We ran DFT-HSE06 on silicon substituting for oxygen in cubic Sc2O3 [Ia-3, no. 206] (Δμi = 0 for all elements, relative to the elemental phases) (remark: not checked against measurements) and found that its defect formation energy at the valence band maximum (q = -2) is 19.76 eV.